Computed values

[RPBE//rev-vdW-DF2] reaction Mo(Cp)* → Mo* + (Cp)* on Si-terminated hexagonal MoSi2(10-11) (remark: only an estimate, as no saddle converged): activation barrier from the adsorbed reactant = 2.64 eV
[rev-vdW-DF2] the reaction CH3N(CH3)CH2C(CH2)O* → CH3N(CH3)CHC(CH2)O* + H* on Cu(111) (remark: not checked against measurements): reaction energy (each species adsorbed separately) = 0.41 eV